When CaPd2As2 [I4/mmm, #139] is calculated with PBE, the unit-cell parameter a is 4.359 Å, the lattice parameter c is 10.24 Å, the calculated density is 6.873 g/cm³ and the average nearest-neighbor distance ⟨dNN⟩ is 2.680 Å. Measurements on CaPd2As2 (I4/mmm) find a = 4.299, c = 10.102 Å. We ran HSE06@PBE on Sr2ZrSnO6 [Fm-3m, #225] and found that its calculated min. direct gap is 5.959 eV. When BAlN2 [P3m1, #156] is calculated with MACE-MPA-0 (machine-learned potential), the V/N is 8.3 Å³/atom. We ran LDA on NbMo [Cmmm] (at 8 GPa) and found that its V/N is 15.5 Å³/atom. When ordered Hf0.25Zr0.5Ti0.25N [P2/m, #10] is calculated with LDA (remark: doubtful: it includes the strain energy of another functional's geometry), the relative energy vs. Cmmm ordering is -16.49 meV/atom. When TiCo6Ge6 [P6/mmm, #191] (-2.4% biaxial strain in the (11-20) plane) is calculated with PBEsol, the strain along the (11-20) plane normal is 1.775 %. When ordered Cs0.5Rb0.5Br [P4/mmm, #123] (on the lattice of CsRbCl2) is calculated with PBE+D3(BJ), the calculated energy gap is 4.49 eV. When Ni3Fe [Fm-3m, #225] is calculated with r2SCAN+rVV10, the magnetic moment per atom is 1.22 Bohr magnetons per atom. Measurements on Fe0.25Ni0.75 (Pm-3m) find a saturation moment per atom of 1.22 μB (single crystal, 300 K, atomically ordered, volume magnetization). We ran MACE-MPA-0 (machine-learned potential) on Li2BiNbO6 [R3, #146] and found that its modulus of rigidity (Hill average) is 29.23 GPa, its aggregate Young's modulus Y (VRH) is 77.61 GPa, its stiffness matrix element C11 is 158.3 GPa, its stiffness matrix element C12 is 75.27 GPa, its stiffness matrix element C13 is 26.50 GPa and its stiffness matrix element C33 is 121.5 GPa. We ran r2SCAN+rVV10 on HfZr2VO8 [Amm2] (remark: doubtful: it includes the strain energy of another functional's geometry) and found that its heat of formation is -3.48 eV/atom. We ran PBEsol on SrGaGeH [P3m1, #156] (+1% biaxial strain in the (10-10) plane) and found that its V/N is 19.5 Å³/atom. We ran r²SCAN on ordered Ba0.5Sr0.5Hf0.5Zr0.5O3 [P2/m, #10] (at 2 GPa) and found that its maximum first-shell O–neighbour separation r_max is 2.099 Å and its volume change is -1.214 %. When ordered Hf0.5Ti0.5N [P4/mmm, #123] is calculated with RPBE, the V/N is 11.0 Å³/atom. We ran vdW-DF-cx on PbSi9 [I-4m2, #119] (remark: doubtful: it includes the strain energy of another functional's geometry) and found that its heat of formation is 0.16 eV/atom. When a sheet of CdNi2Br6 (+1% uniaxial strain in its plane, at right angles to a shortest lattice vector) is calculated with PBEsol, the in-plane transverse strain is -0.260 %. When KLaZr2O6 [Fm-3m, #225] is calculated with r²SCAN, the heat of formation is -3.38 eV/atom.